Calculations on Lu2MgSiO6 in P21/c with DFT (r2SCAN) yield a ρ of 8.22 g/cm^3, an energy relative to competing phases of 65 meV per atom and a crystal binding energy relative to isolated atoms of 6.63 eV atom⁻¹.
Calculations on LiTlBaMgCrO4(PO4)2 in P-3 with r2SCAN+rVV10 yield a magnetic moment per atom of 0.00 μ_B/atom.
Calculations on Sn3(SO4)2(SeO4)4 in P-1 with r2SCAN+rVV10 yield a mean atomic volume of 13.5 Å³/atom.
With hybrid DFT (HSE06), we obtain for Al8Sb3As5 in P-42m a theoretical minimum direct band gap of 1.36 eV.
Calculations on a neutral Te vacancy in Ba3Ge4Te in I4/mcm with r2SCAN+rVV10 yield a vacancy-induced Δμ_tot of 0.19 μB.
With HSEsol, we obtain for RbKNaTlF6 in No. 2 a mean atomic volume of 17.5 Å³/atom.
Calculations on the (110) surface of GeSi2C3 in Cmc21 with r2SCAN+rVV10 yield a surface energy γ of 2.86 J m⁻².
Calculations on CsRbTe2 in Pmc21 with r2SCAN+rVV10 yield a mean atomic volume of 41.4 Å³/atom.